compound	case	functional	remark	result
P63/mmc BN(0001) on P212121 BaGeO3(001)	-	r²SCAN+rVV10	-	interface separation energy 0.36 J m-2; shortest nearest-neighbour distance across the interface 2.67 Å; interface dipole barrier -0.05 eV
Sr0.5Pb0.5ZrO3/BiInO3 on BiInO3(001)	-	a dielectric-dependent hybrid+SOC	this method failed a lab check: barrier for electrons	CBO (BiInO₃ − Sr₀.₅Pb₀.₅ZrO₃) -0.923 eV
ZrIr₃ on top of β-Ga₂O₃(100)	-	r²SCAN with HSE06 band edges	this method failed its lab check	φ_Bn 0.30 eV; φ_Bp 3.89 eV
Nb₃Sn on top of Si(100)	-	r²SCAN with HSE06 band edges	this method failed its lab check	φ_Bn 0.29 eV; φ_Bp 0.83 eV
ScAl₃ on top of diamond(110)	-	DFT (r2SCAN)	-	interfacial energy 3.04 J m-2
NiGe on top of SiGe(110)	-	DFT (r2SCAN)	-	interfacial energy 1.07 J m-2
a-HfO₂ covered by crystalline Mo, with 2 O/nm² at the interface	-	DFT (r2SCAN)	a learned potential made the glass; this method failed its lab check	effective work function 4.158 eV
Ti₃AlN(111) on a Sb₂Te(0001) substrate	-	r²SCAN+rVV10	-	interface separation energy 1.81 J m-2; shortest nearest-neighbour distance across the interface 2.62 Å; ΔΦ (Ti₃AlN relative to Sb₂Te) 0.25 eV
1L WSSe (Se side down)/Fe(100) interface	-	r²SCAN+rVV10	-	unrelaxed work of separation W_sep 0.949 J m-2; interlayer distance 2.506 Å; contact work function 3.838 eV; shift of the vacuum level caused by the 2D overlayer 0.815 eV
a-ZrO₂ covered by NbPd	-	DFT (r2SCAN)	a learned potential made the glass	work function of the separated electrode 4.105 eV; unrelaxed work of separation 2.480 J m-2
InP/CdₓMg₁₋ₓS (x = 0.625) heterostructure, (110) orientation, at the in-plane lattice constant of InP	-	HSE06+SOC	this method failed a lab check: barrier for electrons	CBO (Cd₀.₆₂₅Mg₀.₃₇₅S − InP) 0.085 eV
SrHCl(001) on an ilmenite-type CaSnO₃(011̄2) substrate	-	r²SCAN+rVV10	-	interface separation energy 0.71 J m-2; shortest nearest-neighbour distance across the interface 2.65 Å; interface dipole barrier 0.90 eV
ErAs on top of Si(110)	-	r²SCAN with HSE06 band edges	this method failed its lab check; 4f levels left out	φ_Bn 0.44 eV; φ_Bp 0.68 eV
PrCd(100) on a NaLuS₂(101̄4) substrate	-	r²SCAN+rVV10	this method failed a lab check: work of separation	interface separation energy 1.38 J m-2
Cr₂AlC(101̄0) on a cubic GeTe(100) substrate	-	r²SCAN+rVV10	-	shortest nearest-neighbour distance across the interface 2.36 Å; interface dipole barrier 0.30 eV
bilayer AlGeTe	-	r²SCAN+rVV10	-	perpendicular interlayer spring constant per unit area (k_⊥) 34.8 GPa/nm; tangential stiffness 10.4 GPa/nm; vertical distance between the layers' facing surface atoms 3.597 Å
Cr₃C(010) on a tetragonal GeO₂(101) substrate	-	r²SCAN+rVV10	-	shortest nearest-neighbour distance across the interface 1.84 Å; interface dipole barrier -0.32 eV
O in an interstitial site at the interface between NiGe(212) and the Ge(001) substrate	at a coverage of 1.55 × 10¹⁴ atoms cm⁻²	DFT (r2SCAN)	another sort of site lies lower; the Fermi level reaches a band edge; an idealized interface; this method failed its lab check	dopant-induced shift of the electron Schottky barrier -0.01 eV
Ti₃Al(0001) on a hexagonal GaN(112̄0) substrate	-	r²SCAN+rVV10	this method failed a lab check: work of separation	interface separation energy 3.24 J m-2
Zr₃Si(100) on a TiO₂(112) [I4₁/amd] substrate	-	r²SCAN+rVV10	this method failed a lab check: work of separation	interface separation energy 2.23 J m-2
a-Hf₀.₈Pr₀.₂O₁.₉/GaN	-	dielectric-dependent PBE0	a learned potential made the glass; 4f levels left out	calculated forbidden gap width of the dielectric 6.100 eV
ZnTe(110) deposited on TiPtGe(110)	-	r²SCAN+rVV10 with HSE06 band edges	-	VBO (ZnTe − TiPtGe) -0.87 eV; CBO (ZnTe − TiPtGe) -0.34 eV
InAs(110) deposited on cubic CdS(110)	-	r²SCAN+rVV10	-	VBO (InAs − CdS) 1.17 eV
ZrSiSe(001) on a Lu₂O₃(100) substrate	-	r²SCAN+rVV10	-	shortest nearest-neighbour distance across the interface 2.02 Å; interface dipole barrier 0.52 eV